Relaxed structures from a DFT study of Mn substituting for Al at the coincidence interface of RuAl(110) with Ta-terminated WC-type TaN(0001)

They can include metastable forms and reference structures, such as a clean host or a free molecule. Learned potentials proposed many of the starting structures, and made any amorphous part.

A slab (Al71MnN60Ru72Ta80, net moment 6.1 μB), relaxed in r2SCAN with the first 64 atoms held:
284
Lattice="5.9655 8.4365 0 -11.931 8.4365 0 0 0 34.61" pbc="T T F"
N -7.121 5.087 13.635
N -4.138 9.305 13.635
N 0.288 2.91 13.717
N -2.124 4.574 13.695
N 0.577 5.854 13.723
N -4.454 6.329 13.667
N -9.497 6.762 13.686
N 3.271 7.128 13.717
N -1.829 7.568 13.686
N -6.803 8.029 13.68
N 0.858 8.792 13.695
N -9.223 9.69 13.701
N 3.56 10.072 13.723
N -1.472 10.547 13.667
N -6.514 10.981 13.686
N 1.154 11.786 13.686
N -3.82 12.247 13.68
N -8.938 12.615 13.714
N -6.24 13.908 13.701
N -5.955 16.833 13.714
Ta -5.48 4.962 15.148
Ta -7.744 6.663 15.117
Ta -5.074 7.925 15.134
Ta -2.498 9.18 15.148
Ta -4.761 10.881 15.117
Ta -2.091 12.143 15.134
Ta -0.699 1.495 15.214
Ta -3.192 3.158 15.166
Ta -0.463 4.375 15.161
Ta 2.284 5.713 15.214
Ta -2.798 6.119 15.161
Ta -0.21 7.376 15.166
Ta -10.173 8.265 15.16
Ta 2.52 8.593 15.161
Ta -7.499 9.578 15.185
Ta 0.185 10.337 15.161
Ta -9.926 11.238 15.174
Ta -7.19 12.484 15.16
Ta -4.517 13.796 15.185
Ta -6.944 15.456 15.174
Ru -2.602 7.623 17.318
Ru 0.381 11.841 17.318
Ru 0.407 3.446 17.375
Ru -8.766 7.546 17.354
Ru -5.931 7.513 17.41
Ru 3.39 7.664 17.375
Ru -2.948 11.731 17.41
Ru -5.783 11.764 17.354
Ru -8.652 11.877 17.371
Ru -5.669 16.095 17.371
Ru -2.416 3.528 17.461
Ru 0.566 7.746 17.461
Al -7.264 5.331 17.554
Al -4.137 5.532 17.618
Al -1.043 5.674 17.604
Al -4.282 9.549 17.554
Al -10.13 9.738 17.606
Al -1.155 9.75 17.618
Al 1.939 9.892 17.604
Al -7.148 13.956 17.606
Al -1.139 1.342 17.839
Al 1.844 5.56 17.839
Al -7.227 9.692 17.823
Al -4.244 13.91 17.823
Ta -0.691 1.522 6.522
Ta -3.074 3.207 6.514
Ta -0.391 4.473 6.52
Ta -5.459 4.899 6.502
Ta 2.291 5.741 6.522
Ta -2.775 6.161 6.508
Ta -7.848 6.593 6.503
Ta -0.091 7.425 6.514
Ta -5.162 7.855 6.5
Ta -10.237 8.279 6.515
Ta 2.591 8.691 6.52
Ta -2.476 9.117 6.502
Ta -7.552 9.546 6.509
Ta 0.208 10.379 6.508
Ta -4.865 10.811 6.503
Ta -9.939 11.228 6.521
Ta -2.179 12.074 6.5
Ta -7.254 12.497 6.515
Ta -4.569 13.764 6.509
Ta -6.956 15.446 6.521
N 0.303 2.928 7.991
N -2.081 4.614 7.983
N 0.602 5.879 7.989
N -4.464 6.308 7.97
N 3.286 7.146 7.991
N -1.781 7.57 7.976
N -6.851 8.002 7.971
N 0.902 8.832 7.983
N -4.166 9.265 7.968
N -9.24 9.685 7.984
N 3.585 10.097 7.989
N -1.481 10.527 7.97
N -6.555 10.953 7.977
N 1.202 11.788 7.976
N -3.868 12.22 7.971
N -8.943 12.634 7.989
N -1.183 13.483 7.968
N -6.258 13.903 7.984
N -3.572 15.171 7.977
N -5.961 16.852 7.989
Ta -0.691 1.524 9.401
Ta -3.075 3.209 9.39
Ta -0.392 4.474 9.397
Ta -5.456 4.905 9.374
Ta 2.292 5.742 9.401
Ta -2.774 6.166 9.381
Ta -7.841 6.6 9.374
Ta -0.092 7.428 9.39
Ta -5.157 7.863 9.372
Ta -10.232 8.282 9.391
Ta 2.591 8.692 9.397
Ta -2.473 9.124 9.374
Ta -7.545 9.551 9.384
Ta 0.209 10.384 9.381
Ta -4.859 10.818 9.374
Ta -9.936 11.23 9.397
Ta -2.174 12.081 9.372
Ta -7.249 12.5 9.391
Ta -4.562 13.769 9.384
Ta -6.953 15.448 9.397
N 0.299 2.922 10.847
N -2.086 4.61 10.835
N -7.143 5.055 10.812
N 0.6 5.873 10.844
N -4.462 6.313 10.817
N 3.282 7.14 10.847
N -1.784 7.57 10.825
N -6.844 8.014 10.819
N 0.896 8.828 10.835
N -4.16 9.273 10.811
N -9.232 9.688 10.838
N 3.583 10.091 10.844
N -1.479 10.532 10.817
N -6.551 10.957 10.828
N 1.199 11.788 10.825
N -3.861 12.232 10.819
N -8.943 12.635 10.845
N -6.249 13.906 10.838
N -3.568 15.175 10.828
N -5.96 16.853 10.845
Ta -7.831 6.614 12.25
Ta -4.848 10.832 12.25
Ta -0.7 1.511 12.303
Ta -3.09 3.194 12.278
Ta -0.406 4.463 12.286
Ta -5.453 4.913 12.256
Ta 2.282 5.729 12.303
Ta -2.781 6.158 12.267
Ta -0.107 7.413 12.278
Ta -5.145 7.876 12.25
Ta -10.227 8.287 12.277
Ta 2.577 8.681 12.286
Ta -2.47 9.131 12.256
Ta -7.533 9.563 12.28
Ta 0.201 10.377 12.267
Ta -9.938 11.224 12.286
Ta -2.163 12.094 12.25
Ta -7.244 12.506 12.277
Ta -4.55 13.781 12.28
Ta -6.955 15.442 12.286
Al -4.138 3.453 19.613
Ru -5.68 5.509 19.605
Ru -2.642 5.548 19.635
Al -4.176 7.598 19.6
Al -1.155 7.672 19.611
Ru -2.698 9.728 19.605
Ru 0.341 9.767 19.635
Al -1.192 11.817 19.603
Ru 0.362 1.304 19.729
Al -1.115 3.434 19.717
Al 1.818 3.445 19.679
Ru 3.345 5.521 19.73
Ru 0.318 5.56 19.702
Al -10.144 7.589 19.67
Al -7.213 7.601 19.697
Al 1.87 7.653 19.715
Al 4.799 7.663 19.68
Ru -8.697 9.732 19.716
Ru -5.662 9.688 19.665
Ru 3.301 9.779 19.702
Al -7.161 11.807 19.671
Al -4.232 11.819 19.697
Ru -5.716 13.949 19.716
Ru -2.679 13.906 19.665
Al -4.165 5.526 21.743
Ru -2.669 7.635 21.738
Al -1.184 9.744 21.741
Ru 0.316 11.854 21.746
Al -1.164 1.318 21.812
Ru -2.674 3.424 21.778
Ru 0.329 3.428 21.801
Al -7.144 5.508 21.773
Al -1.185 5.533 21.797
Al 1.82 5.537 21.814
Ru -8.65 7.614 21.789
Ru -5.657 7.617 21.761
Ru 0.31 7.644 21.77
Ru 3.31 7.648 21.802
Al -7.152 9.723 21.797
Al -4.163 9.725 21.775
Al 1.797 9.751 21.799
Ru -8.634 11.843 21.797
Ru -5.669 11.832 21.792
Ru -2.675 11.837 21.76
Al -4.172 13.942 21.793
Ru -5.653 16.062 21.795
Al -10.128 9.738 21.852
Al -7.149 13.957 21.856
Ru 0.311 1.307 23.925
Al -4.169 3.414 23.89
Al -1.172 3.424 23.889
Al 1.806 3.414 23.914
Ru -5.654 5.514 23.885
Ru -2.678 5.517 23.891
Ru 0.319 5.533 23.905
Ru 3.289 5.527 23.935
Al -10.13 7.63 23.902
Al -7.143 7.623 23.883
Al -4.16 7.628 23.86
Al -1.186 7.633 23.869
Al 1.803 7.647 23.885
Al 4.79 7.634 23.909
Ru -8.629 9.736 23.926
Ru -5.654 9.734 23.903
Ru -2.672 9.739 23.881
Ru 0.298 9.752 23.891
Ru 3.301 9.759 23.909
Al -7.148 11.848 23.909
Al -4.159 11.843 23.889
Al -1.184 11.851 23.863
Ru -5.647 13.954 23.926
Ru -2.676 13.954 23.893
Al -1.175 1.297 26.003
Ru -2.683 3.417 26.038
Ru 0.294 3.415 26.007
Al -7.154 5.532 25.975
Al -4.168 5.528 25.972
Al -1.172 5.53 25.981
Al 1.79 5.519 26.029
Ru -8.634 7.637 25.993
Ru -5.648 7.633 25.982
Ru -2.676 7.63 25.975
Ru 0.309 7.641 25.984
Ru 3.288 7.634 26
Al -10.135 9.744 26.026
Al -7.137 9.746 26.022
Al -4.155 9.748 26.002
Al -1.195 9.738 25.977
Al 1.801 9.739 25.976
Ru -8.64 11.849 26.007
Ru -5.645 11.851 25.995
Ru -2.653 11.851 25.988
Ru 0.316 11.852 26.029
Al -7.145 13.955 26.032
Al -4.147 13.957 26.016
Ru -5.65 16.063 26.004
Ru 0.284 1.297 28.115
Mn -4.168 3.416 28.108
Al -1.199 3.403 28.118
Al 1.783 3.414 28.092
Ru -5.655 5.542 28.06
Ru -2.679 5.529 28.061
Ru 0.273 5.517 28.108
Ru 3.283 5.513 28.119
Al -10.122 7.635 28.086
Al -1.185 7.634 28.065
Al 1.787 7.607 28.078
Al 4.792 7.595 28.086
Al -7.146 7.673 28.073
Al -4.154 7.653 28.067
Ru -2.644 9.747 28.094
Ru 0.313 9.738 28.061
Ru 3.284 9.722 28.074
Ru -8.646 9.752 28.113
Ru -5.636 9.752 28.105
Al -7.139 11.853 28.087
Al -4.139 11.854 28.077
Al -1.168 11.856 28.108
Ru -5.631 13.95 28.112
Ru -2.636 13.968 28.1
